We ran PET-OMat-S+D3(BJ) (machine-learned potential) on Na3Ag3Sb2 (R-3m, No. 166) and found that its formation energy is -0.23 eV/atom.
We ran PBEsol on Ta2MoO8 (Cmm2, No. 35) (using the V2MoO8 cell parameters) and found that its lowest optical phonon at the zone centre (negative if imaginary) is -234.9 cm⁻¹, its mean electronic relative permittivity is 5.157 and its long-wavelength refractive index (mean over directions) is 2.271.
We ran r²SCAN on ordered InP0.75As0.25 (R3m, No. 160) (remark: without LO-TO splitting) and found that its highest zone-center phonon frequency is 330 cm-1.
When CsGdS2 (P63/mmc, No. 194) is calculated with PBEsol (remark: without LO-TO splitting), the highest zone-center phonon frequency is 272 cm-1.
We ran optPBE-vdW on In3AlSbAs3 (Amm2, No. 38) and found that its lowest optical phonon at the zone centre (negative if imaginary) is 38.42 cm⁻¹.
We ran r²SCAN+rVV10 on YBi3O4Se2 (Amm2) and found that its volume is 18.0 Å³/atom.
When tungsten (W) (Pm-3n, No. 223) (-0.5% strain applied along the [110] axis) is calculated with PBEsol, the density of states within about 0.2 eV of the Fermi level is 0.308 states/eV per atom, the energy relative to the unstrained cell is 0.409 meV/atom and the uniaxial stress, positive in tension is -1.646 GPa.
When NaLiAgBi (F-43m, No. 216) is calculated with LDA, the volume is 20.1 Å³/atom.
We ran LDA on LaIr5Al2 (I4/mmm, No. 139) (using the LaPt5Al2 cell parameters) and found that its density of states within about 0.2 eV of the Fermi level is 0.757 states/eV per atom.
We ran PBEsol on Mg3O2Se (Cc, No. 9) and found that its static dielectric constant is 9.1.
When TiVAl6 (P4/mmm, No. 123) is calculated with HSE06, the volume is 15.0 Å³/atom.
When hexagonal Sb2Te (-0.8% strain applied along the [1-100] axis) is calculated with HSE06+D3(BJ), the calculated band gap is 0.00 eV.
When aluminum antimonate (AlSbO4) (Cmmm, No. 65) is calculated with AFQMC, the cohesive energy is 5.227 eV/atom.
When In3Ga3Sb2As4 (Cm, No. 8) is calculated with HSE12, the volume is 27.3 Å³/atom.
When KIrSe2 (P-3m1, No. 164) is calculated with HSE06, the lowest optical phonon at the zone centre (negative if imaginary) is 95.83 cm⁻¹.
When NiGeN2 (P63/mmc, No. 194) is calculated with HSE06, the density of states within about 0.2 eV of the Fermi level is 0.183 states/eV per atom.
When Zr3O (P6322) is calculated with r²SCAN, the formation energy is -1.52 eV/atom.
When Rb2SnMg2Te4 (C2/m, No. 12) is calculated with PBEsol (remark: without LO-TO splitting), the highest zone-center phonon frequency is 288 cm-1.
We ran PBEsol on InB3Sb4 (Cm, No. 8) and found that its density of states within about 0.2 eV of the Fermi level is 0.144 states/eV per atom.
When Ag2SnS2Se (Cmc21, No. 36) is calculated with r²SCAN, the lowest optical phonon at the zone centre (negative if imaginary) is 24.63 cm⁻¹, the mean lattice thermal conductivity at 300 K is 0.358 W/(m K) and the mean lattice thermal conductivity at 300 K with a single isotope of each element is 0.359 W/(m K).
We ran optB88-vdW on CrB-type vanadium monoboride (Cmcm, No. 63) (remark: without LO-TO splitting) and found that its highest zone-center phonon frequency is 747 cm-1.
When Ca2Os2Ge2C (C2/m, No. 12) (using the Ca2Fe2Ge2C cell parameters) is calculated with r²SCAN, the density of states within about 0.2 eV of the Fermi level is 0.320 states/eV per atom.
When In2GaP2Sb (I-4m2, No. 119) is calculated with r²SCAN (remark: without LO-TO splitting), the highest zone-center phonon frequency is 317 cm-1.
When Re2FeAl (Pmmm, No. 47) is calculated with optB88-vdW, the density of states within about 0.4 eV of the Fermi level is 0.851 states/eV per atom, the spin polarisation near the Fermi level is 7.87 % and the largest spin moment on one atom is 1.041 μB.